{"formula": "titanium trialuminide", "sg": "I4/mmm, tetragonal", "case": "D0₂₂, (001)[010] shear, other stress components relaxed", "xc": "GGA-PBEsol", "remark": "the same calculation in r2SCAN missed its lab check", "ideal shear strength (first peak of the true stress) [GPa]": 15.8}
{"formula": "Ru", "sg": "P63/mmc", "case": "Cu-H pair (Cu on Ru's site and interstitial H), 96-site supercell", "xc": "RPBE on rescaled r2SCAN geometries", "remark": "not checked against measurements; only an order of magnitude, with no vibrational entropy", "log10 of the equilibrium pairing constant (the pairs' concentration over the product of the lone atoms', all per host atom, in dilute solution at 100 °C)": 1.7, "log10 of the equilibrium pairing constant (the pairs' concentration over the product of the lone atoms', all per host atom, in dilute solution at 400 °C)": 1.4}
{"formula": "h-boron nitride", "case": "point defect C(B), μ_tot(q = +1) = 0 μB, μ_tot(q = 0) = 1 μB", "xc": "r²SCAN", "remark": "such values missed their lab check", "emission width at 0 K (electron capture at charge +1) [eV]": 0.47, "emission width at 0 K (hole capture at charge 0) [eV]": 0.64}
{"formula": "α-cristobalite SiO2(101) with 4.9 single silanols per nm²", "case": "band of the symmetric Si-C stretch of CH3 bonded to Si (mixed with the symmetric Si-O stretch of O bonded to two Si; one mode per cell) at the reacting site before the step O-SiMe3* + SiH(NMe2)3 → O-SiH(NMe2)2* + SiMe3(NMe2) (earlier: SiMe3(NMe2) binds at O-H and loses NMe2 as HNMe2), 1.6 nm² cell", "xc": "rev-vdW-DF2", "mean length of the stretching bonds [Å]": 1.871}
{"formula": "amorphous GaZnO_x (Ga/Zn = 2/1)", "case": "O atom (bonded to 2 Ga and 1 Zn; 3.29 Å from the defect) at an O vacancy holding one H (charge +1; as H on metal; the missing O was bonded to 2 Ga and 2 Zn; nearest metals Ga at 2.2 Å, Zn at 2.4 Å, Ga at 2.4 Å, Zn at 2.6 Å and Ga at 3.5 Å)", "xc": "r²SCAN", "remark": "such values missed their lab check; a learned potential made the glass", "quadrupole coupling C_Q of ¹⁷O [MHz]": 4.37, "field-gradient asymmetry η": 0.23}
{"formula": "layer of (001)-oriented m-HfO2 with an amorphous SiO2 underlayer", "case": "Si atom (bonded to 3 O at 1.67 to 1.74 Å and 1 Hf at 2.82 Å; 1.3 Å from the defect's centre; 0.7 Å into the amorphous SiO2 from the interface) at an O vacancy (charge 0; 0.6 Å into the amorphous SiO2 from the interface) in a stack", "xc": "r2SCAN ΔSCF on HSE06 geometries", "remark": "atoms' shifts narrowly missed their lab check; one small model of the interface; the frozen core made Si's shifts 12% too large in test molecules", "core-level Si 2p binding-energy shift (relative to the same atom without the defect) [eV]": -1.21}
{"formula": "ordered Hf0.5Zr0.5O2", "sg": "Pc, monoclinic", "case": "point defect Co(Hf), polar orthorhombic phase, Hf and Zr in alternate (001) planes, charge 0, spin 5/2, about C1 symmetry, nucleus: Co with 6 O at 1.96 to 2.09 Å, part of the defect and with the most spin", "xc": "DD-PBE0 on HSE06 geometries", "remark": "not checked against measurements; a lower, rearranged state exists", "quadrupole coupling eQVzz/h of ⁵⁹Co [MHz]": 190}
{"formula": "H_i in a-Sn-Zn-O (Sn:Zn = 1:1)", "case": "16 electron-trapping sites sampled, Fermi level at the CBM", "xc": "HSE06 (relaxed in HSE06)", "remark": "a learned potential made the glass; not checked against measurements", "share of sites whose stable charge is +1 [%]": 100}
{"formula": "product complex of the gas-phase protolysis Cu(hfac)(vtms) + HI → Cu(vtms)I + Hhfac", "case": "singlet; Hhfac: hexafluoroacetylacetone (enol), hfac: hexafluoroacetylacetonate, vtms: vinyltrimethylsilane, SiC5H12", "xc": "ωB97X-D3(BJ)", "entropy at 298 K and 1 bar relative to the separated reactants [J/(mol K)]": -141.3, "total Hirshfeld charge on the first reactant's atoms [e]": 0.24}
{"formula": "sapphire (aluminum(III) oxide)", "case": "point defect Ta(Al), net spin moment: 1 μB for charge -3, 0 μB for charge -4, metastable defect configuration for charge -4", "xc": "DD-r2SCAN", "remark": "one charge is never the lowest (negative U); such values missed their lab check", "emission width at 0 K (hole capture at charge -4) [eV]": 0.67}
{"formula": "TiB2", "sg": "P6/mmm", "case": "Cl trapped at a vacancy of Ti, Cl next to 6 B and 2 Ti", "xc": "r²SCAN", "vibrational energy ħω of Cl in the fixed host (lowest of three modes) [meV]": 29, "vibrational energy ħω of Cl in the fixed host (middle of three modes) [meV]": 32, "vibrational energy ħω of Cl in the fixed host (highest of three modes) [meV]": 42}
{"formula": "amorphous GaZnO_x (Ga/Zn = 1/1)", "case": "H atom (of a hydroxyl; nearest O at 0.972 and 2.34 Å; its O has Ga at 1.93 Å (which has 5 O), Zn at 1.98 Å (4 O), Zn at 2.31 Å (5 O)) at interstitial H (charge -1; as a hydroxyl; nearest metals Zn at 2.4 Å, Ga at 2.4 Å, Zn at 2.4 Å, Zn at 2.6 Å and Ga at 3.2 Å)", "xc": "LAK on r2SCAN geometries", "remark": "such values missed their lab check, which had only other elements; a learned potential made the glass; metals trap two of the electrons; includes a lasting rearrangement of the glass", "quadrupole coupling C_Q of ²H [MHz]": 0.277, "field-gradient asymmetry η": 0.05}